compound  case  theory  remark  result
Si(110) capped by a monolayer of H, one on each topmost Si  etch step (*Si)(*SiH)2SiI + I(g) → (*SiH)2SiI2 + *Si• (I• breaking the Si-Si back bond), periodic surface cell, 1.25 nm² in area  HSE06-D3(BJ)//r²SCAN+rVV10 with a ωB97M-V cluster correction  r2SCAN+rVV10 missed its lab check on barriers; semilocal DFT tends to lower or remove radicals' barriers  barrier height measured from the adsorbed state 0.91 eV; reverse activation barrier, E_a,rev 0.78 eV
α-quartz SiO₂(0001) surface with 9.7 F atoms/nm²  etch step (*O)2SiF2 + HF(g) + H2O(g) → (*O)SiF3 + *OH + H2O(g) (HF breaking the Si-O back bond, with H2O as the proton's relay), simulation box with 1.44 nm² in-plane area  HSE06-D3(BJ)//r²SCAN+rVV10 with a ωB97M-V cluster correction  r2SCAN+rVV10 missed its lab check on barriers; a barrierless path may exist; the saddle may be that of another motion  barrier height ΔE‡ above the adsorbed pre-reaction complex 0.88 eV; transition-state energy minus the sum of the isolated reactant energies 0.15 eV; reverse barrier from the adsorbed products 0.66 eV
NH₂/NH-terminated β-Si₃N₄(0001) (6.0 and 6.0 nm⁻², respectively)  reaction N-H* + N-Ti(NMe2)3* → (N)2Ti(NMe2)2* + HNMe2 (later ligand exchange; following N-H* + Ti(NMe2)4 → N-Ti(NMe2)3* + HNMe2; the grafted Ti is bonded to one NH of the surface), simulation box cross-sectional area: 1.50 nm2  HSE06-D3(BJ)//r²SCAN+rVV10  r2SCAN+rVV10 missed its lab check on barriers; may be largely strain  E_a 1.24 eV; reverse barrier from the adsorbed products 1.03 eV